Simulation summary

Calculations on NbSiO4 (Cmmm, orthorhombic) with GGA-PBE yield a DOS within ~0.2 eV of EF of 0.209 states/eV per atom. With GGA-PBE, we obtain for NbTi4N5 (I4/m, tetragonal) (+3% (001) biaxial strain, out-of-plane dimension fixed) a DOS within ~0.2 eV of EF of 0.434 states/eV per atom, an E(ε) − E(0) of 34.52 meV per atom and an avg. in-plane stress (+ = tension) of 17.30 GPa. With GGA-PBE, we obtain for NiPtCo2Si4 (Pm, monoclinic) (+6.75% shear, axes [100] and [010]) a DOS within ~0.2 eV of EF of 0.282 states/eV per atom, an E(ε) − E(0) of 21.59 meV per atom and a shear stress τ of 7.888 GPa. Calculations on GaAlSb2 (C2/m) (-1% biaxial strain in the (001) plane) with r²SCAN (remark: doubtful: the k-mesh, or the interpolation on it, may be too coarse) yield a DOS within ~0.2 eV of EF of 0.318 states/eV per atom and an average vF of 10.48 10⁵ m/s. Calculations on AuO4I (I-42m, tetragonal) with r2SCAN+rVV10 yield a DOS within ~0.2 eV of EF of 0.194 states/eV per atom. With GGA-PBEsol, we obtain for InTi6Sb (P-6m2, hexagonal) (under 7.5 GPa) a DOS within ~0.2 eV of EF of 1.042 states/eV per atom. Calculations on CuRb4AsBr3 (P-6m2, hexagonal) with RPBE yield a DOS within ~0.2 eV of EF of 0.287 states/eV per atom. Measurements on V (bcc, Im-3m) at ambient pressure find a melting point of 1920 °C. Calculations on vanadium (Im-3m, cubic) (under 6 GPa) with GGA-PBEsol yield a DOS within ~0.2 eV of EF of 1.655 states/eV per atom, an average vF of 4.224 10⁵ m/s and a melting point of 2402 K. Calculations on VFeCa2O6 (P4/mmm, tetragonal) with GGA-PBEsol yield a DOS within ~0.2 eV of EF of 0.264 states/eV per atom, a spin polarization near the Fermi level of -44.85 % and a maximum spin magnetic moment on a single atom of 2.223 μB. Calculations on VTaN2 (P4/mmm, tetragonal) with GGA-PBE (remark: not the ground state; doubtful) yield a DOS within ~0.2 eV of EF of 0.714 states/eV per atom and an average vF of 4.773 10⁵ m/s. With GGA-PBEsol, we obtain for HgSnSTe (Pmm2, orthorhombic) a DOS within ~0.2 eV of EF of 0.179 states/eV per atom and an average vF of 5.900 10⁵ m/s. Calculations on KLaTa2O6 (P4/mmm) with GGA-PBE yield a DOS within ~0.2 eV of EF of 0.293 states/eV per atom.